DFT results

compound, symmetry, case, functional, remark, result
La1 Se5 Sn3 Tl1, #160, -, "r2SCAN with the gap of HSE06, with independent particles", -, imaginary part of the film's refractive index at 365 nm 2.67; thin-film refractive index (n) at λ = 365 nm 3.49
disilicon carbide (Si2C), #96, -, r2SCANh, -, calculated energy gap 1.76 eV
pyrochlore gadolinium hafnate, -, -, r²SCAN, -, atomic volume 13.3 Å^3/atom
langasite Ba3Fe3NbSi2O14, -, -, r2SCAN+U, -, calculated lowest direct bandgap 3.12 eV
Al5 Hf1 Si1 Ti1, #25, (1 1 2) face, r²SCAN, -, E_surf 1.56 J m⁻²
B2 Ge1 Mo3 Sc2, #121, -, r²SCAN, -, atomic volume 14.2 Å^3/atom
Cr1 Mg2 O8 Ti2, #14, -, r2SCAN+U, the magnetic order is undecided, magnetization M 0.15 μ_B/atom
Bi2 Te1, #164, -, r2SCAN+D4, -, heat of formation -0.15 eV/atom
Al2 Li1 P1 S2, #119, start: r²SCAN, G0W0 from r2SCAN, -, G0W0-corrected r2SCAN minimum direct band gap 4.02 eV; minimum direct gap minus fundamental gap from G0W0 on top of r2SCAN 0.13 eV
SOF2, Pmn21, (100) surface, r2SCAN+rVV10, -, IP 8.40 eV
P2 Sc1 Zr1, #123, -, r²SCAN, -, magnetization M 0.00 μ_B/atom
Ca2 Ni1, #62, -, "r2SCAN, from the Fermi surface", -, mean plasma frequency 2.68 eV
B2 Ba1 Ir1 Re1, #119, -, "r2SCAN, with independent particles", -, imaginary part of the film's refractive index at 248 nm 1.77; thin-film refractive index (n) at λ = 248 nm 2.68
NaTaSe2, P63/mmc, -, r²SCAN, -, magnetization M 0.00 μ_B/atom
Ag2 Al1 B1 O4, #82, -, B3LYP, -, heat of formation -1.90 eV/atom
Ag6 Bi1 Li11 Na1 Sb5, #115, "gap: HSE06, wavelength: 365, period: 100, width: 27, height: 150", "r2SCAN with the gap of HSE06, with independent particles", -, thin-film refractive index (n) at λ = 365 nm 4.01; imaginary part of the film's refractive index at 365 nm 2.45
Cu1 Ni3 O4, #65, -, r2SCAN+U, the magnetic order is undecided, largest site-resolved magnetic moment 1.66 μ_B; magnetization 0.00 T
MnGa2O4, Fd-3m, "temperature: 300, grain: 50, mass of: Ga, mass: 114.8", "Boltzmann equation in PET-OMat, on a structure that the potential relaxed and DFT didn't, with Ga's mass set to 114.8", -, mean phonon thermal conductivity for 50 nm grains at 300 K from the Boltzmann transport equation with a machine-learned interatomic potential and a modified mass for one atomic species 4.54 W/(m K)
C3 Hf4, #12, spin-orbit: if heavy, "the Boltzmann equation for a metal (on r2SCAN's electron-phonon coupling, with PBEsol's spin-orbit correction)", -, "ρph(300 K) from r2SCAN with any SOC correction 21.12 uOhm cm; minimum over directions of the phonon-limited resistivity ρ at 300 K (r2SCAN, with SOC correction if any) 14.33 uOhm cm; ratio of worst-direction to best-direction resistivity in r2SCAN, after any SOC correction 2.90; conduction-electron mean free path at 300 K calculated with r2SCAN plus any correction for spin-orbit interaction 8.9 nm; Drude relaxation time at 300 K 15.5 fs; r2SCAN square-wire resistivity ρ (w = 8 nm, T = 300 K, any SOC correction included) 25.5 uOhm cm"
palladium disulfide (PdS2), #14, "temperature: 600, bands: hse06, carriers: electrons, doping: 19", "AMSET without the carriers' screening of phonons (r2SCAN's bands fitted to HSE06's, with spin-orbit coupling)", -, polar optical phonon scattering rate of electrons in the pure crystal at 600 K 19.4 per ps; Seebeck coefficient calculated with AMSET at 600 K and an electron concentration of 10¹⁹ cm⁻³ -479 μV K⁻¹
Ca2 Cu3 Li2 Zn12, #166, (11-20) face, r²SCAN, -, E_surf 1.14 J m⁻²
Fe2Co7Al2B8, I-4m2, (112) surface, r²SCAN, -, E_surf 2.23 J m⁻²
molybdenum disilicide (MoSi2), #70, (1 1 1) face, r²SCAN, -, E_surf 1.99 J m⁻²
2H-tungsten telluride, -, "temperature: 900, bands: hse06, carriers: electrons, doping: 19", r2SCAN's bands fitted to HSE06's (with spin-orbit coupling), -, HSE06+SOC band gap of the bands used 1.10 eV